Simulation summary

NbWGeSi3 in P4mm, No. 99, N_i^0, 24-site supercell by PBEsol -> density of states within about 0.4 eV of the Fermi energy 0.334 states/eV per atom
ZrSnSe4, Ga_Sn in a sheet, 25% Ga doping by HSE06 -> density of states within about 0.4 eV of the Fermi energy 0.275 states/eV per atom
Cu2ZnSiS3Se in Cm, No. 8 by r²SCAN+D3(BJ) (remark: doubtful: it includes the strain energy of another functional's geometry) -> E_f -0.65 eV atom⁻¹
(100) Rb3AuSn4 surface in Pmmn, No. 59, 10.6-Å-thick slab by SevenNet-0 (machine-learned potential) -> surface energy 0.10 J/m^2
ZrAu2, (100)-cut slab, ~7 Å thick, outermost Au replaced by Cu by HSE12s -> net spin moment 0.19 μB per atom
(110) Mn2Fe3Pt2Ni3 surface in P4mm, No. 99, 3.7-Å-thick slab by PBEsol (remark: not the ground state; doubtful) -> spin polarization near the Fermi level -41.55 %
(110) Sb6S2Te7 surface in C2/m, No. 12, 8.2-Å-thick slab by PBEsol (remark: doubtful: the gap is so narrow that the bands may be crossed or inverted) -> computed bandgap energy 0.13 eV
Zn5SeTe4 in I-4 by WC (remark: doubtful: it includes the strain energy of another functional's geometry) -> E_f -0.45 eV atom⁻¹
(110) TaMo8 surface in I4/mmm, No. 139, 6.7-Å-thick slab by HSE06 -> electron work function 4.76 eV
(11-20) BaNi3 surface in R-3m, No. 166, 6.1-Å-thick slab by HISS -> net spin moment 0.59 μB per atom
Ba2Sr8Mg in C2/m by GAM (remark: doubtful: it includes the strain energy of another functional's geometry) -> E_f 0.05 eV atom⁻¹
(11-20) In2Ga3AsSb4 surface in R3m, No. 160, 8.8-Å-thick slab by HSE06 -> electron affinity χ 3.68 eV